When the band of the symmetric S-H stretch of hydrogen-bonded SH2 bonded to Zn (one mode per cell) at the reacting site after the step S-H* + MoO2Cl2 → S-MoO2Cl* + HCl on ZnS(110) (B3 structure) with a partially dissociated H2S layer (1:1 with surface Zn, one-third present as SH + H) (A_cell = 1.2 nm²) is calculated with r2SCAN+rVV10 (remark: the product may have lower forms), the vibrational frequency in the harmonic approximation is 2379 1/cm and the harmonic freq. (deuterated, H → D) is 1707 1/cm.